Within HSE, an added S atom (bonded to 1 H at 1.34 Å and 1 Si at 2.12 Å with an angle of 100°; 0.7 Å into the amorphous SiO2 from the interface) at a Si dangling bond (backed by three Si, a model of the Pb1 centre) with added SH (charge 0; 0.4 Å into the amorphous SiO2 from the interface) in a stack of SiO2 on Si(001) (remark: one small model of the interface) is found to have a net charge on S from ground-state IAO population analysis of -0.27 e.